crystal	space group	functional	Tc using a Morel–Anderson pseudopotential μ* of 0.10 [K]	Tc using a Morel–Anderson pseudopotential μ* of 0.16 [K]
Ti4CN3	P2/c	DFT (PBEsol)	5.4	1.6
hexagonal B2V	-	DFT (r2SCAN)	0.36	0.00
YbIrIn5	P4/mmm	DFT (r2SCAN)	0.00	0.00
Th3P4-type La3Se4	-	DFT (r2SCAN)	14	11
η-AuSn4	Ccce	DFT (r2SCAN)	4.0	2.4
C15 Cr2Ti	-	DFT (r2SCAN)	0.00	0.00
CaNi2Si2	I4/mmm	DFT (r2SCAN)	0.27	0.00
AlCoNiSc2	Imm2	DFT (r2SCAN)	0.97	0.14
Cu2Mg3PdY3	P-62m	DFT (r2SCAN)	2.0	0.72
orthorhombic Np	-	DFT (r2SCAN)	1.7	0.51
NbGa3	I4/mmm	DFT (r2SCAN)	0.00	0.00
Al2Pt3Sr	P6/mmm	PBEsol + SOC	0.00	0.00